Relaxed structures from a DFT study of the reaction Pt(MeCp)Me3 → Pt(MeCp)Me2* + Me* (dissociative adsorption) on bare Co(0001)

They can include metastable forms and reference structures, such as a clean host or a free molecule. Learned potentials proposed many of the starting structures, and made any amorphous part.

A slab (C9Co64H16Pt, net moment 114.6 μB), relaxed in r2SCAN+rVV10 with the first 32 atoms held:
90
Lattice="9.8533 0 0 -4.9267 8.5332 0 0 0 27.5" pbc="T T F"
Co 0 1.422 6
Co 2.463 1.422 6
Co 4.927 1.422 6
Co 7.39 1.422 6
Co -1.232 3.555 6
Co 1.232 3.555 6
Co 3.695 3.555 6
Co 6.158 3.555 6
Co -2.463 5.689 6
Co 0 5.689 6
Co 2.463 5.689 6
Co 4.927 5.689 6
Co -3.695 7.822 6
Co -1.232 7.822 6
Co 1.232 7.822 6
Co 3.695 7.822 6
Co 1.232 0.711 8.001
Co 3.695 0.711 8.001
Co 6.158 0.711 8.001
Co 8.622 0.711 8.001
Co 0 2.844 8.001
Co 2.463 2.844 8.001
Co 4.927 2.844 8.001
Co 7.39 2.844 8.001
Co -1.232 4.978 8.001
Co 1.232 4.978 8.001
Co 3.695 4.978 8.001
Co 6.158 4.978 8.001
Co -2.463 7.111 8.001
Co 0 7.111 8.001
Co 2.463 7.111 8.001
Co 4.927 7.111 8.001
Co -0.006 1.425 10.059
Co 2.458 1.426 10.061
Co 4.923 1.426 10.06
Co 7.385 1.425 10.057
Co -1.235 3.564 10.073
Co 1.229 3.557 10.059
Co 3.689 3.557 10.061
Co 6.152 3.563 10.071
Co -2.467 5.682 10.087
Co -0.011 5.688 10.07
Co 2.458 5.694 10.055
Co 4.927 5.688 10.069
Co -3.7 7.825 10.056
Co -1.236 7.826 10.053
Co 1.228 7.826 10.06
Co 3.69 7.825 10.062
Co 1.229 0.716 11.984
Co 3.692 0.716 11.981
Co 6.155 0.715 11.991
Co 8.616 0.715 11.987
Co 0.003 2.836 11.978
Co 2.461 2.843 11.989
Co 4.917 2.838 11.985
Co 7.386 2.834 11.976
Co -1.221 4.979 12.037
Co 1.24 4.978 11.977
Co 3.679 4.978 11.978
Co 6.14 4.98 12.024
Co -2.464 7.131 11.971
Co 0.005 7.126 11.974
Co 2.456 7.117 11.988
Co 4.915 7.121 11.979
H -0.994 5.499 13.981
H 6.245 4.726 14.202
H 5.593 6.391 14.424
H 0.738 0.235 14.695
H -1.607 3.927 14.651
H 3.512 0.113 14.821
C -1.146 4.885 14.898
C 5.934 5.488 14.942
H -0.158 4.71 15.333
H 5.104 5.064 15.513
C 0.738 0.344 15.784
C -1.672 8.245 15.792
H 0.693 1.417 15.994
Pt -2.33 6.027 16.129
H 4.756 8.417 16.173
H 6.789 3.486 16.414
C -2.966 8.281 16.388
H 0.282 7.459 16.555
C -0.771 7.63 16.72
C 7.175 4.238 17.101
H -1.746 3.878 17.539
C -2.871 7.662 17.669
H 6.441 4.41 17.89
C -1.505 7.274 17.878
H -3.681 7.551 18.374
H -1.109 6.79 18.757

A slab (C9Co64H16Pt, net moment 114.6 μB), relaxed in r2SCAN+rVV10 with the first 32 atoms held:
90
Lattice="9.8533 0 0 -4.9267 8.5332 0 0 0 27.5" pbc="T T F"
Co 0 1.422 6
Co 2.463 1.422 6
Co 4.927 1.422 6
Co 7.39 1.422 6
Co -1.232 3.555 6
Co 1.232 3.555 6
Co 3.695 3.555 6
Co 6.158 3.555 6
Co -2.463 5.689 6
Co 0 5.689 6
Co 2.463 5.689 6
Co 4.927 5.689 6
Co -3.695 7.822 6
Co -1.232 7.822 6
Co 1.232 7.822 6
Co 3.695 7.822 6
Co 1.232 0.711 8.001
Co 3.695 0.711 8.001
Co 6.158 0.711 8.001
Co 8.622 0.711 8.001
Co 0 2.844 8.001
Co 2.463 2.844 8.001
Co 4.927 2.844 8.001
Co 7.39 2.844 8.001
Co -1.232 4.978 8.001
Co 1.232 4.978 8.001
Co 3.695 4.978 8.001
Co 6.158 4.978 8.001
Co -2.463 7.111 8.001
Co 0 7.111 8.001
Co 2.463 7.111 8.001
Co 4.927 7.111 8.001
Co -0.005 1.425 10.058
Co 2.46 1.426 10.061
Co 4.924 1.425 10.061
Co 7.385 1.424 10.055
Co -1.234 3.564 10.07
Co 1.23 3.557 10.06
Co 3.689 3.557 10.061
Co 6.152 3.565 10.072
Co -2.467 5.683 10.089
Co -0.011 5.688 10.07
Co 2.459 5.694 10.055
Co 4.929 5.688 10.07
Co -3.699 7.826 10.055
Co -1.236 7.826 10.056
Co 1.228 7.826 10.061
Co 3.69 7.825 10.06
Co 1.231 0.715 11.983
Co 3.693 0.715 11.985
Co 6.156 0.714 11.992
Co 8.618 0.715 11.986
Co 0.005 2.835 11.979
Co 2.46 2.843 11.989
Co 4.917 2.837 11.983
Co 7.386 2.831 11.97
Co -1.219 4.976 12.032
Co 1.241 4.98 11.976
Co 3.68 4.979 11.977
Co 6.14 4.981 12.033
Co -2.465 7.131 11.975
Co 0.004 7.124 11.976
Co 2.461 7.117 11.988
Co 4.916 7.125 11.974
H 5.988 5.527 14.011
H -1.444 4.542 14.05
H -0.431 5.979 14.479
H 6.356 3.863 14.631
H 4.931 7.968 14.667
H 2.679 0.061 14.916
C 6.055 4.874 14.911
C -0.969 5.114 14.876
H -0.262 4.436 15.361
H 5.06 4.842 15.363
C 4.846 8.004 15.757
C -2.417 8.116 15.872
H 9.396 0.466 16.012
Pt -2.44 5.802 16.139
H 4.101 7.271 16.07
H 7.673 3.16 16.307
C -3.69 7.768 16.409
H -0.35 7.896 16.713
C -1.414 7.757 16.831
C -2.267 3.955 17.048
H 6.705 3.775 17.666
H -1.372 3.954 17.674
C -3.473 7.169 17.686
C -2.062 7.177 17.948
H 5.608 6.814 18.352
H -1.58 6.798 18.835

A slab (C9Co64H16Pt, net moment 114.6 μB), relaxed in r2SCAN+rVV10 with the first 32 atoms held:
90
Lattice="9.8533 0 0 -4.9267 8.5332 0 0 0 27.5" pbc="T T F"
Co 0 1.422 6
Co 2.463 1.422 6
Co 4.927 1.422 6
Co 7.39 1.422 6
Co -1.232 3.555 6
Co 1.232 3.555 6
Co 3.695 3.555 6
Co 6.158 3.555 6
Co -2.463 5.689 6
Co 0 5.689 6
Co 2.463 5.689 6
Co 4.927 5.689 6
Co -3.695 7.822 6
Co -1.232 7.822 6
Co 1.232 7.822 6
Co 3.695 7.822 6
Co 1.232 0.711 8.001
Co 3.695 0.711 8.001
Co 6.158 0.711 8.001
Co 8.622 0.711 8.001
Co 0 2.844 8.001
Co 2.463 2.844 8.001
Co 4.927 2.844 8.001
Co 7.39 2.844 8.001
Co -1.232 4.978 8.001
Co 1.232 4.978 8.001
Co 3.695 4.978 8.001
Co 6.158 4.978 8.001
Co -2.463 7.111 8.001
Co 0 7.111 8.001
Co 2.463 7.111 8.001
Co 4.927 7.111 8.001
Co -0.003 1.427 10.066
Co 2.458 1.425 10.063
Co 4.922 1.425 10.066
Co 7.385 1.425 10.061
Co -1.236 3.557 10.061
Co 1.227 3.559 10.063
Co 3.691 3.558 10.058
Co 6.153 3.557 10.058
Co -2.466 5.691 10.056
Co -0.003 5.691 10.06
Co 2.457 5.691 10.059
Co 4.921 5.7 10.072
Co -3.709 7.822 10.08
Co -1.237 7.826 10.058
Co 1.228 7.827 10.058
Co 3.695 7.822 10.074
Co 1.236 0.722 11.993
Co 3.699 0.715 11.986
Co 6.156 0.714 11.991
Co 8.612 0.723 11.983
Co 4.925 2.848 11.988
Co 7.387 2.847 11.988
Co -0.006 2.854 11.99
Co 2.461 2.853 11.984
Co -1.232 4.978 11.98
Co 1.227 4.981 11.988
Co 3.685 4.97 11.978
Co 6.16 4.969 11.974
Co -2.456 7.105 11.975
Co -0.001 7.112 11.981
Co 2.447 7.113 11.98
Co 4.913 7.109 12.041
H 5.018 6.609 14
H 2.084 0.054 14.126
H 4.619 8.264 14.629
H 6.525 4.258 14.799
H -1.032 5.637 14.828
C 4.785 7.22 14.901
C 2.197 0.17 15.219
H 3.874 6.808 15.343
H 3.262 0.292 15.434
H 1.653 1.065 15.526
C 6.946 4.766 15.658
C -1.7 5.501 15.669
Pt -3.431 6.993 16.124
H -0.079 0.486 16.854
C 6.365 4.832 16.964
C -1.52 6.028 16.992
H 5.452 4.35 17.28
H -0.683 6.617 17.334
C -4.451 8.254 17.396
C -2.613 5.597 17.796
H 4.702 7.656 17.982
H 1.194 0.205 18.06
C -2.797 5.871 19.249
H 6.001 5.975 19.504
H -2.28 6.783 19.547
H -2.392 5.047 19.842

A slab (C9Co64H16Pt, net moment 114.6 μB), relaxed in r2SCAN+rVV10 with the first 32 atoms held:
90
Lattice="9.8533 0 0 -4.9267 8.5332 0 0 0 27.5" pbc="T T F"
Co 0 1.422 6
Co 2.463 1.422 6
Co 4.927 1.422 6
Co 7.39 1.422 6
Co -1.232 3.556 6
Co 1.232 3.556 6
Co 3.695 3.556 6
Co 6.158 3.556 6
Co -2.463 5.689 6
Co 0 5.689 6
Co 2.463 5.689 6
Co 4.927 5.689 6
Co -3.695 7.822 6
Co -1.232 7.822 6
Co 1.232 7.822 6
Co 3.695 7.822 6
Co 1.232 0.711 8.001
Co 3.695 0.711 8.001
Co 6.158 0.711 8.001
Co 8.622 0.711 8.001
Co 0 2.844 8.001
Co 2.463 2.844 8.001
Co 4.927 2.844 8.001
Co 7.39 2.844 8.001
Co -1.232 4.978 8.001
Co 1.232 4.978 8.001
Co 3.695 4.978 8.001
Co 6.158 4.978 8.001
Co -2.463 7.111 8.001
Co 0 7.111 8.001
Co 2.463 7.111 8.001
Co 4.927 7.111 8.001
Co -0.005 1.425 10.061
Co 2.463 1.42 10.07
Co 4.915 1.422 10.07
Co 7.386 1.425 10.053
Co -1.235 3.558 10.061
Co 1.225 3.557 10.056
Co 3.69 3.56 10.058
Co 6.154 3.558 10.057
Co -2.468 5.691 10.058
Co -0.006 5.698 10.072
Co 2.461 5.689 10.058
Co 4.923 5.691 10.062
Co -3.701 7.824 10.058
Co -1.228 7.828 10.088
Co 1.222 7.819 10.071
Co 3.691 7.824 10.057
Co 1.214 0.714 11.98
Co 3.683 0.725 12.03
Co 6.17 0.721 11.97
Co 8.618 0.713 11.984
Co -0.005 2.846 11.99
Co 7.387 2.846 11.984
Co 2.455 2.857 11.977
Co 4.93 2.858 11.975
Co -1.241 4.968 11.982
Co 1.234 4.97 11.978
Co 3.693 4.98 11.986
Co 6.154 4.98 11.986
Co -2.481 7.107 11.975
Co 0.005 7.101 12.036
Co 2.474 7.112 11.975
Co 4.921 7.11 11.987
H 4.002 1.129 14.006
H 0.541 7.257 13.996
H 2.719 0.017 14.64
H -1.025 6.62 14.654
H 7.363 1.295 14.784
H 5.353 3.281 14.756
C 3.461 0.771 14.911
C -0.013 6.938 14.909
H 2.956 1.636 15.348
H 0.535 6.095 15.338
C 6.932 1.172 15.769
C 5.547 3.37 15.83
H 6.301 4.154 15.947
Pt 4.928 0.046 16.147
H 4.631 3.703 16.319
C 6.041 2.089 16.406
H -2.317 7.307 16.473
H 2.891 7.777 16.477
C 7.186 0.096 16.676
C -1.515 7.598 17.151
H -1.109 6.703 17.625
C 5.724 1.561 17.69
C 6.443 0.328 17.858
H -1.92 8.265 17.914
H 5.084 2.031 18.42
H 1.495 8.228 18.731

A slab (C9Co64H16Pt, net moment 115.5 μB), relaxed in r2SCAN+rVV10 with the first 32 atoms held:
90
Lattice="9.8533 0 0 -4.9267 8.5332 0 0 0 27.5" pbc="T T F"
Co 0 1.422 6
Co 2.463 1.422 6
Co 4.927 1.422 6
Co 7.39 1.422 6
Co -1.232 3.555 6
Co 1.232 3.555 6
Co 3.695 3.555 6
Co 6.158 3.555 6
Co -2.463 5.689 6
Co 0 5.689 6
Co 2.463 5.689 6
Co 4.927 5.689 6
Co -3.695 7.822 6
Co -1.232 7.822 6
Co 1.232 7.822 6
Co 3.695 7.822 6
Co 1.232 0.711 8.001
Co 3.695 0.711 8.001
Co 6.158 0.711 8.001
Co 8.622 0.711 8.001
Co 0 2.844 8.001
Co 2.463 2.844 8.001
Co 4.927 2.844 8.001
Co 7.39 2.844 8.001
Co -1.232 4.978 8.001
Co 1.232 4.978 8.001
Co 3.695 4.978 8.001
Co 6.158 4.978 8.001
Co -2.463 7.111 8.001
Co 0 7.111 8.001
Co 2.463 7.111 8.001
Co 4.927 7.111 8.001
Co -0.006 1.424 10.056
Co 2.459 1.422 10.06
Co 4.924 1.421 10.058
Co 7.387 1.424 10.058
Co -1.236 3.571 10.074
Co 1.226 3.556 10.052
Co 3.69 3.557 10.063
Co 6.158 3.556 10.051
Co -2.463 5.693 10.084
Co -0.009 5.693 10.086
Co 2.46 5.695 10.053
Co 4.922 5.693 10.05
Co -3.688 7.817 10.067
Co -1.234 7.826 10.092
Co 1.217 7.818 10.074
Co 3.69 7.827 10.057
Co 1.22 0.7 11.969
Co 6.161 0.706 11.979
Co 8.615 0.714 11.984
Co 3.692 0.757 11.989
Co -0.012 2.848 11.978
Co 7.392 2.847 11.983
Co 2.453 2.85 11.983
Co 4.934 2.85 11.977
Co 1.261 4.962 11.968
Co 3.692 4.985 11.98
Co 6.123 4.96 11.968
Co -2.459 7.102 12.046
Co 2.459 7.116 11.981
Co 4.927 7.113 11.971
Co -1.237 4.986 12.059
Co -0.004 7.104 12.055
C -1.223 6.397 13.659
H -1.238 5.385 14.113
H -2.083 6.945 14.106
H -0.323 6.897 14.076
H 3.669 0.828 14.212
H 2.338 1.996 14.517
H 5.699 5.619 14.575
H 4.559 8.16 14.642
C 3.098 1.368 14.995
H 3.825 2.003 15.51
C 5.491 5.548 15.648
H 4.526 5.039 15.738
C 4.923 8.09 15.659
H -0.042 8.296 16.044
H 6.25 4.918 16.113
Pt -2.695 8.522 16.216
C 5.429 6.893 16.276
H -0.272 1.625 16.434
C 0.044 0.606 16.6
C -0.785 8.093 16.819
H -0.716 7.044 17.118
C -4.037 7.235 17.6
H 4.381 0.184 17.684
C 0.596 0.08 17.815
H -3.61 6.556 18.322
H 0.77 0.633 18.725

A slab (C9Co64H16Pt, net moment 114.9 μB), relaxed in r2SCAN+rVV10 with the first 32 atoms held:
90
Lattice="9.8533 0 0 -4.9267 8.5332 0 0 0 27.5" pbc="T T F"
Co 0 1.422 6
Co 2.463 1.422 6
Co 4.927 1.422 6
Co 7.39 1.422 6
Co -1.232 3.555 6
Co 1.232 3.555 6
Co 3.695 3.555 6
Co 6.158 3.555 6
Co -2.463 5.689 6
Co 0 5.689 6
Co 2.463 5.689 6
Co 4.927 5.689 6
Co -3.695 7.822 6
Co -1.232 7.822 6
Co 1.232 7.822 6
Co 3.695 7.822 6
Co 1.232 0.711 8.001
Co 3.695 0.711 8.001
Co 6.158 0.711 8.001
Co 8.622 0.711 8.001
Co 0 2.844 8.001
Co 2.463 2.844 8.001
Co 4.927 2.844 8.001
Co 7.39 2.844 8.001
Co -1.232 4.978 8.001
Co 1.232 4.978 8.001
Co 3.695 4.978 8.001
Co 6.158 4.978 8.001
Co -2.463 7.111 8.001
Co 0 7.111 8.001
Co 2.463 7.111 8.001
Co 4.927 7.111 8.001
Co -0.002 1.424 10.046
Co 7.381 1.42 10.039
Co -1.233 3.558 10.043
Co 1.226 3.555 10.048
Co 2.469 1.418 10.062
Co 4.911 1.426 10.068
Co 3.691 3.57 10.066
Co 6.152 3.57 10.06
Co -2.479 5.698 10.071
Co -0.005 5.706 10.052
Co 2.471 5.686 10.072
Co 4.92 5.691 10.107
Co -3.704 7.81 10.08
Co -1.24 7.827 10.077
Co 1.228 7.817 10.067
Co 3.7 7.816 10.074
Co -1.227 4.952 11.943
Co 1.209 0.723 11.952
Co 6.177 0.732 11.958
Co 8.62 0.719 11.961
Co 0.003 2.846 11.977
Co 2.463 2.849 11.969
Co 7.391 2.843 11.951
Co 4.917 2.852 11.971
Co 1.216 4.968 11.953
Co 6.174 4.981 12.035
Co -2.462 7.115 12.03
Co -0.005 7.109 12.029
Co 2.448 7.115 11.981
Co 3.688 0.724 12.054
Co 3.683 4.986 12.07
Co 4.92 7.102 12.082
C -1.228 7.799 13.682
H 3.682 0.281 14.123
H 2.253 7.148 14.108
H -2.109 7.267 14.089
H -0.34 7.291 14.104
H 5.162 2.743 14.339
H -2.488 4.308 14.354
H 4.016 8.497 14.387
H 1.99 5.426 14.522
Pt 4.616 5.854 14.469
H -4.085 8.277 14.569
C 2.617 6.3 14.711
C 4.79 7.888 14.856
C 5.324 3.606 14.973
C 6.491 4.44 14.977
H 2.515 6.611 15.758
H 4.67 7.961 15.943
C 4.485 4.03 16.029
C 6.345 5.367 16.039
H 3.516 3.613 16.267
H -2.799 6.137 16.306
C 5.111 5.114 16.71
C 4.59 5.827 17.907
H 3.503 5.928 17.868
H 5.023 6.825 17.994
H 4.834 5.284 18.824

A slab (C9Co64H16Pt, net moment 114.9 μB), relaxed in r2SCAN+rVV10 with the first 32 atoms held:
90
Lattice="9.8533 0 0 -4.9267 8.5332 0 0 0 27.5" pbc="T T F"
Co 0 1.422 6
Co 2.463 1.422 6
Co 4.927 1.422 6
Co 7.39 1.422 6
Co -1.232 3.555 6
Co 1.232 3.555 6
Co 3.695 3.555 6
Co 6.158 3.555 6
Co -2.463 5.689 6
Co 0 5.689 6
Co 2.463 5.689 6
Co 4.927 5.689 6
Co -3.695 7.822 6
Co -1.232 7.822 6
Co 1.232 7.822 6
Co 3.695 7.822 6
Co 1.232 0.711 8.001
Co 3.695 0.711 8.001
Co 6.158 0.711 8.001
Co 8.622 0.711 8.001
Co 0 2.844 8.001
Co 2.463 2.844 8.001
Co 4.927 2.844 8.001
Co 7.39 2.844 8.001
Co -1.232 4.978 8.001
Co 1.232 4.978 8.001
Co 3.695 4.978 8.001
Co 6.158 4.978 8.001
Co -2.463 7.111 8.001
Co 0 7.111 8.001
Co 2.463 7.111 8.001
Co 4.927 7.111 8.001
Co -0.002 1.425 10.045
Co 7.381 1.42 10.039
Co -1.233 3.558 10.044
Co 1.227 3.555 10.048
Co 2.47 1.418 10.063
Co 4.911 1.427 10.068
Co 3.692 3.571 10.067
Co 6.152 3.57 10.061
Co -2.479 5.699 10.071
Co -0.004 5.706 10.052
Co 2.471 5.686 10.072
Co 4.92 5.692 10.107
Co -3.704 7.81 10.081
Co -1.239 7.828 10.077
Co 1.228 7.817 10.066
Co 3.701 7.816 10.074
Co -1.228 4.952 11.943
Co 1.209 0.724 11.952
Co 6.177 0.733 11.958
Co 8.619 0.719 11.959
Co 0.004 2.846 11.976
Co 2.464 2.849 11.969
Co 7.392 2.844 11.952
Co 4.918 2.852 11.972
Co 1.218 4.968 11.953
Co 6.174 4.981 12.035
Co -2.461 7.115 12.031
Co -0.004 7.109 12.028
Co 2.449 7.116 11.98
Co 3.688 0.723 12.054
Co 3.683 4.986 12.07
Co 4.922 7.103 12.083
C -1.224 7.796 13.681
H 3.691 0.277 14.124
H 2.269 7.149 14.111
H -2.103 7.264 14.092
H -0.334 7.286 14.099
H 5.155 2.728 14.339
H 7.364 4.287 14.353
H 4.051 8.49 14.368
H 1.995 5.431 14.529
Pt 4.624 5.841 14.469
H -4.056 8.252 14.582
C 2.628 6.3 14.715
C 4.811 7.875 14.852
C 5.32 3.592 14.972
C 6.49 4.422 14.977
H 2.531 6.615 15.761
H 4.672 7.955 15.936
C 4.483 4.019 16.03
C 6.35 5.347 16.041
H 3.513 3.607 16.268
H -2.791 6.115 16.307
C 5.115 5.1 16.711
C 4.596 5.814 17.909
H 3.506 5.874 17.894
H 4.994 6.827 17.97
H 4.881 5.295 18.828

A slab (C9Co64H16Pt, net moment 114.4 μB), relaxed in r2SCAN+rVV10 with the first 32 atoms held:
90
Lattice="9.8533 0 0 -4.9267 8.5332 0 0 0 27.5" pbc="T T F"
Co 0 1.422 6
Co 2.463 1.422 6
Co 4.927 1.422 6
Co 7.39 1.422 6
Co -1.232 3.556 6
Co 1.232 3.556 6
Co 3.695 3.556 6
Co 6.158 3.556 6
Co -2.463 5.689 6
Co 0 5.689 6
Co 2.463 5.689 6
Co 4.927 5.689 6
Co -3.695 7.822 6
Co -1.232 7.822 6
Co 1.232 7.822 6
Co 3.695 7.822 6
Co 1.232 0.711 8.001
Co 3.695 0.711 8.001
Co 6.158 0.711 8.001
Co 8.622 0.711 8.001
Co 0 2.844 8.001
Co 2.463 2.844 8.001
Co 4.927 2.844 8.001
Co 7.39 2.844 8.001
Co -1.232 4.978 8.001
Co 1.232 4.978 8.001
Co 3.695 4.978 8.001
Co 6.158 4.978 8.001
Co -2.463 7.111 8.001
Co 0 7.111 8.001
Co 2.463 7.111 8.001
Co 4.927 7.111 8.001
Co 0.007 1.43 10.037
Co 7.379 1.427 10.037
Co 1.23 3.564 10.048
Co 6.157 3.561 10.042
Co 2.465 1.419 10.075
Co 4.918 1.418 10.075
Co -1.232 3.55 10.056
Co 3.692 3.575 10.058
Co -2.46 5.706 10.055
Co -0.003 5.704 10.058
Co 2.46 5.693 10.082
Co 4.925 5.693 10.082
Co -3.713 7.813 10.095
Co -1.235 7.84 10.062
Co 1.239 7.818 10.09
Co 3.693 7.761 10.08
Co 8.624 0.668 11.882
Co 1.195 0.74 11.993
Co 6.192 0.745 11.999
Co 0.021 2.874 12.01
Co 2.475 2.861 11.965
Co 4.913 2.86 11.954
Co 7.376 2.871 11.998
Co -1.228 4.943 11.962
Co 1.22 4.983 11.975
Co 3.693 5.039 12.038
Co 6.179 4.976 11.955
Co -2.456 7.114 12.015
Co -0.021 7.112 12.015
Co 3.692 0.733 12.056
Co 2.402 7.147 12.14
Co 4.97 7.124 12.17
C -1.246 7.791 13.676
Pt 8.624 1.841 14.014
C 2.87 6.215 13.979
C 4.359 6.161 14.031
H 3.69 0.275 14.116
H -2.134 7.28 14.09
H -0.385 7.251 14.105
C 4.816 7.53 14.193
C 2.462 7.591 14.172
H 2.271 5.383 14.347
H 6.131 5.013 14.535
H 4.642 4.066 14.553
H 1.498 7.829 14.605
C 3.657 8.366 14.631
H -4.079 7.709 14.669
C 5.064 5.048 14.775
H 1.148 1.883 15.109
H 6.251 2.037 15.1
C 0.187 2.256 15.472
C 7.242 2.263 15.5
H 0.234 3.341 15.581
H 7.314 3.327 15.731
H 3.654 8.482 15.723
H 4.97 5.225 15.855
H 7.432 1.68 16.403
H -0.068 1.795 16.428
